DFT results

crystal  symmetry  system  functional  remark  result
the gas-phase dissociation SeOF3⁺ → SeOF2 + F⁺  -  -  ωB97M-V//ωB97X-D3(BJ)  not checked against measurements  reaction energy for dissociation at 0 K 7.96 eV
breaking of the Ge-O bond in a cluster model of SiGe oxide, GeF3-OSiH3, on reaction with HCl in the aqueous phase  -  3 further explicit waters, etchant at 1 mol/L, its parts already together, associative path  LC-ωPBE-D3(BJ)/SMD//B3LYP-D4  this method missed its lab check; no saddle was found, so a constrained structure stands in for it; in ωB97M-V/SMD it lies below a neighboring minimum, so is no barrier from that side  Gibbs free energy of the first transition state (Ge-Cl bond formation) relative to the separated reactants at 25 °C 27.7 kJ/mol
amorphous Si3N4 with 4.3 NH2 and 4.3 NH per nm²  -  reaction Mo(CO)6 → MoC6O6(NH2)* (in which the surface's Si-N bond parts, with what it took from the surface in brackets) at a full inhibitor layer of hexafluoroacetylacetone (enol) (bound by Hhfac + NH2* → C5HO2F6* + NH3; 1.7 per nm²), less one molecule per cell,, 1.16 nm² cell, gas at 10 Pa  transition-state theory on rev-vdW-DF2//r2SCAN+rVV10  not checked against measurements; its edge-sharing tetrahedra may be unusually reactive; one patch of a glass that a learned potential made; the slab has a lower form; with estimated vibrations  log10 of the rate constant from the adsorbed state in s⁻¹ at 250 °C -2.4
amorphous indium gallium zinc oxide with an atomic ratio of In:Ga:Zn = 4:1:1  -  H atom (neighbours Zn at 1.74 Å (which has 3 O), In at 2.32 Å (5 O), In at 2.37 Å (5 O); nearest O at 2.50 and 2.64 Å) at interstitial H (charge -1; as H on metal; nearest metals Zn at 1.7 Å, In at 2.3 Å, In at 2.4 Å, In at 2.5 Å and In at 3.0 Å)  LAK on r2SCAN geometries  such values missed their lab check, which had only other elements; a learned potential made the glass; usually not the lowest form at this charge; includes a lasting rearrangement of the glass  C_Q (e²qQ/h) of ²H 0.032 MHz; asymmetry parameter η of the electric field gradient tensor 0.15
CH3CH2CH adsorbed on Si-terminated ZrSi2(021) (axes c < a < b)  -  -  optB88-vdW//rev-vdW-DF2  the same calculation in rev-vdW-DF2 missed its lab check  E_form using CH4 gas and H2 gas as references 1.66 eV
H_O in a-InZnO (In:Zn = 1:5)  -  charge +1, with H bonded to Zn at 1.61 Å, Zn at 1.73 Å, and 2.54 Å from the nearest O  r2SCAN meta-GGA  a learned potential made the glass; this method's wavenumbers just missed their lab check  highest harmonic wavenumber of H 1676 1/cm; Bader atomic charge of H -0.41 e
Ge(110) with H termination away from the reaction site  -  reaction SiH2(g) → SiH2* (addition to dangling bonds; the Si atom bridges the two sites) at two bonded surface atoms (bare Ge and bare Ge), 1.36 nm² cell  HSE06-D3(BJ)//r2SCAN+rVV10 with a ωB97M-V cluster correction  not checked against measurements; a structure isn't fully relaxed  product energy referenced to the separated reactants -2.54 eV
the gas-phase dissociative electron attachment e⁻ + TiCp(OMe) → Ti(OMe) + Cp⁻  -  -  ωB97M-V//ωB97X-D3(BJ)  not checked against measurements; a ground state's spin is unsure  0 K thermochemical limit for the reaction 2.79 eV
gaseous phenol  -  -  binary-encounter-Bethe (BEB) theory on Hartree-Fock orbitals with an ωB97M-V threshold  not checked against measurements  total electron ionization cross section at 10 eV 0.384 Å²; total electron ionization cross section at 12 eV 1.10 Å²; total electron ionization cross section at 15 eV 2.27 Å²; total electron ionization cross section at 20 eV 4.85 Å²; total electron ionization cross section at 30 eV 9.11 Å²; total electron ionization cross section at 50 eV 12.9 Å²
regular Si-Si bond with added H and Cl near the interface of SiO2 on Si(001) (model 2)  -  1.9 Å into the Si from interface 1  HSE06 hybrid DFT  one site in one model; not checked against measurements  passivation reaction energy (negative if exothermic) exchanging atoms with H2 molecules and Cl2 molecules (Fermi level at mid-gap of Si) -1.01 eV; passivation reaction energy (negative if exothermic) from HCl (Fermi level at mid-gap of Si) -0.03 eV
amorphous InZnO_x (In/Zn = 1/3)  -  O atom (bonded to 1 In and 3 Zn at 1.96 to 2.23 Å), defect-free, quenched sample 4  r2SCAN meta-GGA  such values missed their lab check; a learned potential made the glass  ¹⁷O quadrupole coupling C_Q (eQV_zz/h) -1.71 MHz; asymmetry parameter η of the electric field gradient tensor 0.73
dissociation step *Ni(CO)4 → *Ni(CO)3 + *CO on the (111) facet of NiSi terminated by both Ni and Si  -  -  r2SCAN+rVV10//rev-vdW-DF2  this method puts whole depositions too far uphill  energy of reaction with all species adsorbed separately -0.64 eV
monoclinic HfO2  -  Hf-site Fe (Fe_{Hf}), charge -1, spin 5/2, about C1 symmetry, nucleus: O with 3 Hf at 2.13 to 2.24 Å and 1 Fe at 2.17 Å, 2.17 Å from the atom with the most spin  HSE06 hybrid DFT  -  ¹⁷O A_iso -8.43 MHz; axial component of the ¹⁷O hyperfine tensor, (A∥ − A_iso)/2 -2.16 MHz; e²qQ/h for ¹⁷O -1.17 MHz; ηQ 0.48; site spin magnetisation (Voronoi-cell integration) 0.070 electrons; l = 0 projected spin population in the atom's PAW sphere 0.005 electrons
glassy In2O3  -  In atom (bonded to 5 O at 2.08 to 2.23 Å) (the higher in coupling of 2 such), defect-free, quenched sample 2  HSE06 on r2SCAN geometries  such values missed their lab check, which had only other elements; a learned potential made the glass  ¹¹⁵In NQCC (C_Q) -147 MHz
reaction AlH(CH3)F* → AlHF* + CH3* on Al-terminated γ-TiAl(110)  -  -  rev-vdW-DF2  this method puts whole depositions too far uphill  energy of reaction with all species adsorbed separately 0.50 eV
Ta at the coincidence interface of Cu(111) with Ta-terminated WC-type TaN(0001)  -  one solute atom per 0.66 nm², matched at 4:3 surface cells, rotated by 30°, TaN strained by -0.6% and -0.6%  GGA-PBEsol  not checked against measurements; an idealized interface, with no sites tried inside the TaN  minimum segregation energy over all sites, relative to a substitutional site in bulk Cu (negative if bound) -0.55 eV
amorphous InGaZnO4  -  Ga atom (bonded to 4 O; 3.45 Å from the defect) at interstitial H (charge -1; as a hydroxyl; nearest metals Zn at 2.4 Å, Ga at 2.4 Å, Zn at 2.7 Å, In at 3.1 Å and In at 3.3 Å)  HSE06 on r2SCAN geometries  such values missed their lab check; a learned potential made the glass; metals trap two of the electrons, and in HSE06 such forms are almost never as stable as charge +1; includes a lasting rearrangement of the glass  ⁷¹Ga quadrupole coupling C_Q (eQV_zz/h) -18.6 MHz
F migration toward the Al/Sc-terminated (111) face of Al3Sc from just beneath it  -  1.1 F atoms/nm², from its most stable site 2.15 to 4.3 Å deep to that up to 2.15 Å deep  RPBE on rescaled rev-vdW-DF2 geometries  not checked against measurements  overall activation energy (no ZPE) 0.12 eV
parallel bilayer of CdI2-type PbCl2 on InSe sliding from AbbA BcA to AbbA CaB stacking  -  sites lettered from the bottom, anions in capitals, strained to a common lattice  r2SCAN+rVV10  not checked against measurements  unit cell length a 4.071 angstrom; ε_biax(InSe layer) 1.64 %; biaxial strain of the CdI2-type PbCl2 layer -5.37 %; change in the potential step ΔV = V(vacuum above) − V(vacuum below) -59.9 mV; 2D ferroelectric polarization (half the magnitude of the out-of-plane dipole change per area on switching) 0.265 pC/m; interlayer binding energy (in AbbA CaB stacking) 12.38 meV/Å²
CuAu-ordered Ga0.5Al0.5As  P-4m2  As-site Ge (Ge_{As}), an ordered alloy  r2SCAN meta-GGA  -  QTAIM charge of the Ge atom with the defect in the 0 charge state -1.31 e; QTAIM charge of the Ge atom with the defect in the -1 charge state -1.38 e
AlCu  C2/m  0.2 at.% excess Al, cell with β = 125°  PBEsol + transition-state theory with r2SCAN vibrations  the same calculation in r2SCAN missed its lab check on diffusion in compounds; leaves out a mechanism that could be faster; a lower path may exist  Arrhenius activation energy of the a-axis net-transport diffusion coefficient (not the tracer one) of Cu at 300 °C 1.40 eV; log10 of the mass-transport (non-tracer) diffusion coefficient of Cu along the a axis in cm²/s at 100 °C -21.5; log10 of the mass-transport (non-tracer) diffusion coefficient of Cu along the a axis in cm²/s at 300 °C -14.8; log10 of the mass-transport (non-tracer) diffusion coefficient of Cu along the a axis in cm²/s at 400 °C -13.0
gas-phase reaction Hf(NMe2)3(OSiMe3) → Hf(NMe2)3 + OSiMe3  -  -  CCSD(T)//PBE0-D3(BJ)  not checked against measurements  bond dissociation enthalpy (BDE) at 298 K 600.0 kJ/mol
F located at the Σ7 (321)[-111] symmetrical tilt grain boundary in body-centred cubic Mo  -  one solute atom per 0.93 nm²  GGA-PBEsol  the same calculation in r2SCAN missed its lab check  minimum segregation energy over all sites, relative to a substitutional site in bulk Mo (negative if bound) -2.57 eV
Σ83 (119)[1-10] symmetric tilt grain boundary in diamond-cubic Si  -  -  HSE06 hybrid DFT  from thin grains and few k-points, so it can be tenths of an eV off; a lower structure may exist; may depend on the cell's size  computed band gap Eg 1.44 eV; highest occupied level vs. bulk VBM -0.12 eV; lowest unoccupied state relative to the bulk CB minimum 0.18 eV